Calculated properties

formula & space group & theory & result \\
\hline
In3TiSn2O6 & C2/m & MACE-MPA-0 (machine-learned potential) & shear modulus (Hill average) 39.15 GPa; Young's modulus (Hill average) 103.4 GPa; highest zone-centre vibration of the computed cell 512.2 cm⁻¹; energy of mixing from InSnO2 and InTiO2 in the R-3m structure -31.68 meV/atom; Poisson's ratio (Hill average) 0.320; longitudinal speed of sound in a polycrystal 4.872 km/s \\
potassium trifluorostannate(II) & R$\bar{3}$ & SevenNet-0 (machine-learned potential) & shear modulus (Hill average) 7.46 GPa; Young's modulus (Hill average) 18.91 GPa; elastic constant C11 34.58 GPa; elastic constant C12 17.49 GPa; elastic constant C13 4.97 GPa; elastic constant C33 14.76 GPa \\
V$_{2}$Nb$_{5}$CN$_{6}$ & P3m1 & MACE-MPA-0 (machine-learned potential) & shear modulus (Hill average) 118.4 GPa; Young's modulus (Hill average) 316.4 GPa; elastic constant C11 522.3 GPa; elastic constant C12 235.8 GPa; elastic constant C13 190.1 GPa; elastic constant C33 620.4 GPa \\
BiI2Br & P1 & r2SCAN+D3(BJ) & shear modulus (Hill average) 5.61 GPa; Young's modulus (Hill average) 14.24 GPa; energy of mixing from BiBr3 and BiI3 in the R-3 structure 5.219 meV/atom; Poisson's ratio (Hill average) 0.270 \\